DFT results

r2SCAN shifted to the HSE06 gap gives MgZnSnF6 (P312, no. 149) a direct absorption edge (α = 1 μm⁻¹) of 5.28 eV, a calculated energy difference ΔE (absorption onset minus band gap) of 0.31 eV, a direct absorption edge (α = 10 μm⁻¹) of 5.51 eV, a coefficient of direct absorption for 589 nm light of 0.00 per μm and an ideal solar cell efficiency for a 0.5 μm thick absorber with direct absorption only of 0.0 %.
r2SCAN+U shifted to the HSE06 gap predicts that CuCoP2O7 (P1) has a direct absorption edge (α = 1 μm⁻¹) of 3.12 eV, a calculated energy difference ΔE (absorption onset minus band gap) of 0.03 eV, a direct absorption edge (α = 10 μm⁻¹) of 3.68 eV, a coefficient of direct absorption for 589 nm light of 0.00 per μm and an ideal solar cell efficiency for a 0.5 μm thick absorber with direct absorption only of 3.2 %.
r2SCAN+rVV10 shifted to the HSE06 gap gives C7H5NSSe (P2_1/c, no. 14) a direct absorption edge (α = 1 μm⁻¹) of 3.27 eV, a calculated energy difference ΔE (absorption onset minus band gap) of 0.03 eV, a direct absorption edge (α = 10 μm⁻¹) of 3.35 eV, a coefficient of direct absorption for 589 nm light of 0.00 per μm and an ideal solar cell efficiency for a 0.5 μm thick absorber with direct absorption only of 2.4 %.
r2SCAN shifted to the HSE06 gap predicts that Rb2Cd(SeO3)2 (R-3m, no. 166) has a direct absorption edge (α = 1 μm⁻¹) of 5.79 eV, a calculated energy difference ΔE (absorption onset minus band gap) of 0.35 eV, a direct absorption edge (α = 10 μm⁻¹) of 5.86 eV, a coefficient of direct absorption for 589 nm light of 0.00 per μm and an ideal solar cell efficiency for a 0.5 μm thick absorber with direct absorption only of 0.0 %.
r2SCAN+rVV10 shifted to the HSE06 gap predicts that C9H12O3 (P-1, no. 2) has a direct absorption edge (α = 1 μm⁻¹) of 5.46 eV, a calculated energy difference ΔE (absorption onset minus band gap) of 0.31 eV, a direct absorption edge (α = 10 μm⁻¹) of 6.22 eV, a coefficient of direct absorption for 589 nm light of 0.00 per μm and an ideal solar cell efficiency for a 0.5 μm thick absorber with direct absorption only of 0.0 %.
r2SCAN+rVV10 shifted to the HSE06 gap gives C8H12N2NiO4S (Pmc2_1, no. 26) a direct absorption edge (α = 1 μm⁻¹) of 5.10 eV, a calculated energy difference ΔE (absorption onset minus band gap) of 0.12 eV, a direct absorption edge (α = 10 μm⁻¹) of 6.08 eV, a coefficient of direct absorption for 589 nm light of 0.00 per μm and an ideal solar cell efficiency for a 0.5 μm thick absorber with direct absorption only of 0.0 %.
r2SCAN shifted to the HSE06 gap gives NaPtIO6 (P-31c) a direct absorption edge (α = 1 μm⁻¹) of 4.04 eV, a calculated energy difference ΔE (absorption onset minus band gap) of 0.18 eV, a direct absorption edge (α = 10 μm⁻¹) of 4.33 eV, a coefficient of direct absorption for 589 nm light of 0.00 per μm and an ideal solar cell efficiency for a 0.5 μm thick absorber with direct absorption only of 0.0 %.
r2SCAN+U shifted to the HSE06 gap predicts that CsVO(PO4) (P2_12_12_1, no. 19) has a direct absorption edge (α = 1 μm⁻¹) of 4.43 eV, a calculated energy difference ΔE (absorption onset minus band gap) of 0.06 eV, a direct absorption edge (α = 10 μm⁻¹) of 6.43 eV, a coefficient of direct absorption for 589 nm light of 0.00 per μm and an ideal solar cell efficiency for a 0.5 μm thick absorber with direct absorption only of 0.0 %.
r2SCAN+U shifted to the HSE06 gap predicts that CsCr(SO4)2 (P-3, no. 147) has a direct absorption edge (α = 1 μm⁻¹) of 5.03 eV, a calculated energy difference ΔE (absorption onset minus band gap) of 0.06 eV, a direct absorption edge (α = 10 μm⁻¹) of 5.27 eV, a coefficient of direct absorption for 589 nm light of 0.00 per μm and an ideal solar cell efficiency for a 0.5 μm thick absorber with direct absorption only of 0.0 %.
r2SCAN+rVV10 shifted to the HSE06 gap gives CrO2F2 (P2_1/c, no. 14) a direct absorption edge (α = 1 μm⁻¹) of 4.25 eV, a calculated energy difference ΔE (absorption onset minus band gap) of 0.03 eV, a direct absorption edge (α = 10 μm⁻¹) of 4.40 eV, a coefficient of direct absorption for 589 nm light of 0.00 per μm and an ideal solar cell efficiency for a 0.5 μm thick absorber with direct absorption only of 0.0 %.
r2SCAN+rVV10 shifted to the HSE06 gap gives MgBe2Te3 (Cc, no. 9) a direct absorption edge (α = 1 μm⁻¹) of 3.79 eV, a calculated energy difference ΔE (absorption onset minus band gap) of 1.03 eV, a direct absorption edge (α = 10 μm⁻¹) of 4.31 eV, a coefficient of direct absorption for 589 nm light of 0.00 per μm and an ideal solar cell efficiency for a 0.5 μm thick absorber with direct absorption only of 0.5 %.
r2SCAN shifted to the HSE06 gap predicts that Ce(IO3)2F2 (Pna21) has a direct absorption edge (α = 1 μm⁻¹) of 2.90 eV, a calculated energy difference ΔE (absorption onset minus band gap) of 0.07 eV, a direct absorption edge (α = 10 μm⁻¹) of 3.05 eV, a coefficient of direct absorption for 589 nm light of 0.00 per μm and an ideal solar cell efficiency for a 0.5 μm thick absorber with direct absorption only of 5.8 %.
r2SCAN shifted to the HSE06 gap gives BaSr2(BO3)2 (C2/m, no. 12) a direct absorption edge (α = 1 μm⁻¹) of 5.93 eV, a calculated energy difference ΔE (absorption onset minus band gap) of 1.24 eV, a direct absorption edge (α = 10 μm⁻¹) of 6.94 eV, a coefficient of direct absorption for 589 nm light of 0.00 per μm and an ideal solar cell efficiency for a 0.5 μm thick absorber with direct absorption only of 0.0 %.
r2SCAN shifted to the HSE06 gap predicts that SrMgZnF6 (P-31c) has a direct absorption edge (α = 1 μm⁻¹) of 8.93 eV, a calculated energy difference ΔE (absorption onset minus band gap) of 1.06 eV, a direct absorption edge (α = 10 μm⁻¹) of 9.38 eV, a coefficient of direct absorption for 589 nm light of 0.00 per μm and an ideal solar cell efficiency for a 0.5 μm thick absorber with direct absorption only of 0.0 %.
r2SCAN+U shifted to the HSE06 gap gives LaFeO3 (Imma, no. 74) a direct absorption edge (α = 1 μm⁻¹) of 3.73 eV, a calculated energy difference ΔE (absorption onset minus band gap) of 0.05 eV, a direct absorption edge (α = 10 μm⁻¹) of 4.00 eV, a coefficient of direct absorption for 589 nm light of 0.00 per μm and an ideal solar cell efficiency for a 0.5 μm thick absorber with direct absorption only of 0.5 %.
r2SCAN shifted to the HSE06 gap gives Mg2As2O5 (P-1, no. 2) a direct absorption edge (α = 1 μm⁻¹) of 4.42 eV, a calculated energy difference ΔE (absorption onset minus band gap) of 0.22 eV, a direct absorption edge (α = 10 μm⁻¹) of 5.07 eV, a coefficient of direct absorption for 589 nm light of 0.00 per μm and an ideal solar cell efficiency for a 0.5 μm thick absorber with direct absorption only of 0.0 %.
r2SCAN+U shifted to the HSE06 gap predicts that CuCo2(AsO4)2 (P-1, no. 2) has a direct absorption edge (α = 1 μm⁻¹) of 3.63 eV, a calculated energy difference ΔE (absorption onset minus band gap) of 0.46 eV, a direct absorption edge (α = 10 μm⁻¹) of 3.99 eV, a coefficient of direct absorption for 589 nm light of 0.00 per μm and an ideal solar cell efficiency for a 0.5 μm thick absorber with direct absorption only of 1.2 %.
r2SCAN+U+rVV10 shifted to the HSE06 gap gives K2Ni(CO3)2·4H2O (P2_1/c, no. 14) a direct absorption edge (α = 1 μm⁻¹) of 6.24 eV, a calculated energy difference ΔE (absorption onset minus band gap) of 0.42 eV, a direct absorption edge (α = 10 μm⁻¹) of 6.31 eV, a coefficient of direct absorption for 589 nm light of 0.00 per μm and an ideal solar cell efficiency for a 0.5 μm thick absorber with direct absorption only of 0.0 %.
r2SCAN+rVV10 shifted to the HSE06 gap predicts that Tm2(C2O4)3·6H2O (P-1, no. 2) (remark: 4f levels left out) has a direct absorption edge (α = 1 μm⁻¹) of 5.31 eV, a calculated energy difference ΔE (absorption onset minus band gap) of 0.10 eV, a direct absorption edge (α = 10 μm⁻¹) of 6.33 eV, a coefficient of direct absorption for 589 nm light of 0.00 per μm and an ideal solar cell efficiency for a 0.5 μm thick absorber with direct absorption only of 0.0 %.
r2SCAN+U+rVV10 shifted to the HSE06 gap gives Na2PbMnCl6 (R3, no. 146) a direct absorption edge (α = 1 μm⁻¹) of 4.95 eV, a calculated energy difference ΔE (absorption onset minus band gap) of 0.15 eV, a direct absorption edge (α = 10 μm⁻¹) of 5.12 eV, a coefficient of direct absorption for 589 nm light of 0.00 per μm and an ideal solar cell efficiency for a 0.5 μm thick absorber with direct absorption only of 0.0 %.
r2SCAN+U shifted to the HSE06 gap gives Fe4GeO8 (C2/m, no. 12) a direct absorption edge (α = 1 μm⁻¹) of 3.64 eV, a calculated energy difference ΔE (absorption onset minus band gap) of 0.10 eV, a direct absorption edge (α = 10 μm⁻¹) of 3.85 eV, a coefficient of direct absorption for 589 nm light of 0.00 per μm and an ideal solar cell efficiency for a 0.5 μm thick absorber with direct absorption only of 0.7 %.
r2SCAN+U shifted to the HSE06 gap gives RbHg2FeF8 (P-1, no. 2) a direct absorption edge (α = 1 μm⁻¹) of 4.48 eV, a calculated energy difference ΔE (absorption onset minus band gap) of 0.58 eV, a direct absorption edge (α = 10 μm⁻¹) of 5.80 eV, a coefficient of direct absorption for 589 nm light of 0.00 per μm and an ideal solar cell efficiency for a 0.5 μm thick absorber with direct absorption only of 0.0 %.
r2SCAN+rVV10 shifted to the HSE06 gap gives C10H8N6Se2Zn (Cmce, no. 64) a direct absorption edge (α = 1 μm⁻¹) of 3.14 eV, a calculated energy difference ΔE (absorption onset minus band gap) of 0.11 eV, a direct absorption edge (α = 10 μm⁻¹) of 3.93 eV, a coefficient of direct absorption for 589 nm light of 0.00 per μm and an ideal solar cell efficiency for a 0.5 μm thick absorber with direct absorption only of 2.9 %.
r2SCAN shifted to the HSE06 gap gives NaSr3Gd(PO4)3F (P-3, no. 147) a direct absorption edge (α = 1 μm⁻¹) of 7.31 eV, a calculated energy difference ΔE (absorption onset minus band gap) of 0.05 eV, a direct absorption edge (α = 10 μm⁻¹) of 9.57 eV, a coefficient of direct absorption for 589 nm light of 0.00 per μm and an ideal solar cell efficiency for a 0.5 μm thick absorber with direct absorption only of 0.0 %.
r2SCAN+U shifted to the HSE06 gap predicts that NiGeO3 (R-3, no. 148) has a direct absorption edge (α = 1 μm⁻¹) of 5.13 eV, a calculated energy difference ΔE (absorption onset minus band gap) of 0.34 eV, a direct absorption edge (α = 10 μm⁻¹) of 5.35 eV, a coefficient of direct absorption for 589 nm light of 0.00 per μm and an ideal solar cell efficiency for a 0.5 μm thick absorber with direct absorption only of 0.0 %.
r2SCAN shifted to the HSE06 gap gives LaAcO2(O2) (Cm, no. 8) a direct absorption edge (α = 1 μm⁻¹) of 5.48 eV, a calculated energy difference ΔE (absorption onset minus band gap) of 0.23 eV, a direct absorption edge (α = 10 μm⁻¹) of 6.03 eV, a coefficient of direct absorption for 589 nm light of 0.00 per μm and an ideal solar cell efficiency for a 0.5 μm thick absorber with direct absorption only of 0.0 %.
r2SCAN+U shifted to the HSE06 gap predicts that KPbCeBr6 (P-31c) has a direct absorption edge (α = 1 μm⁻¹) of 5.91 eV, a calculated energy difference ΔE (absorption onset minus band gap) of 1.07 eV, a direct absorption edge (α = 10 μm⁻¹) of 7.32 eV, a coefficient of direct absorption for 589 nm light of 0.00 per μm and an ideal solar cell efficiency for a 0.5 μm thick absorber with direct absorption only of 0.0 %.
r2SCAN+U shifted to the HSE06 gap predicts that FrUCl6 (R-3m, no. 166) has a direct absorption edge (α = 1 μm⁻¹) of 3.87 eV, a calculated energy difference ΔE (absorption onset minus band gap) of 0.31 eV, a direct absorption edge (α = 10 μm⁻¹) of 4.11 eV, a coefficient of direct absorption for 589 nm light of 0.00 per μm and an ideal solar cell efficiency for a 0.5 μm thick absorber with direct absorption only of 0.1 %.
r2SCAN+U shifted to the HSE06 gap predicts that NaLiNi2F6 (R3, no. 146) has a direct absorption edge (α = 1 μm⁻¹) of 6.43 eV, a calculated energy difference ΔE (absorption onset minus band gap) of 0.17 eV, a direct absorption edge (α = 10 μm⁻¹) of 6.57 eV, a coefficient of direct absorption for 589 nm light of 0.00 per μm and an ideal solar cell efficiency for a 0.5 μm thick absorber with direct absorption only of 0.0 %.
r2SCAN+rVV10 shifted to the HSE06 gap gives C13H16N4O2 (P-1, no. 2) a direct absorption edge (α = 1 μm⁻¹) of 3.67 eV, a calculated energy difference ΔE (absorption onset minus band gap) of 0.06 eV, a direct absorption edge (α = 10 μm⁻¹) of 3.74 eV, a coefficient of direct absorption for 589 nm light of 0.00 per μm and an ideal solar cell efficiency for a 0.5 μm thick absorber with direct absorption only of 0.7 %.
r2SCAN shifted to the HSE06 gap predicts that BaAgGaF6 (P312, no. 149) has a direct absorption edge (α = 1 μm⁻¹) of 6.24 eV, a calculated energy difference ΔE (absorption onset minus band gap) of 1.46 eV, a direct absorption edge (α = 10 μm⁻¹) of 8.19 eV, a coefficient of direct absorption for 589 nm light of 0.00 per μm and an ideal solar cell efficiency for a 0.5 μm thick absorber with direct absorption only of 0.0 %.
r2SCAN+rVV10 shifted to the HSE06 gap gives C10H8Cl2HgN2S2 (C2/c, no. 15) a direct absorption edge (α = 1 μm⁻¹) of 4.43 eV, a calculated energy difference ΔE (absorption onset minus band gap) of 0.03 eV, a direct absorption edge (α = 10 μm⁻¹) of 4.51 eV, a coefficient of direct absorption for 589 nm light of 0.00 per μm and an ideal solar cell efficiency for a 0.5 μm thick absorber with direct absorption only of 0.0 %.